DFT results

formula, system, theory, remark, "200 °C forward rate constant, log10(k/s⁻¹)", "300 °C forward rate constant, log10(k/s⁻¹)", "400 °C forward rate constant, log10(k/s⁻¹)", "log10(k_rev/s⁻¹) at 300 °C, per site at unit coverages"
N2H4* → 2 NH2* on Cp-precovered Ru(0001) (1.9 Cp/nm²), 1.59 nm² surface supercell, harmonic transition-state theory on rev-vdW-DF2, this method missed its lab check on clean surfaces' barriers, 10.2, 10.7, 11.1, -6.5
*MoOF2 → *MoOF + *F over Mo(111), -, harmonic transition-state theory on r2SCAN+rVV10//rev-vdW-DF2, the same calculation in rev-vdW-DF2 missed its lab check on barriers, 9.7, 10.3, 10.7, 11.5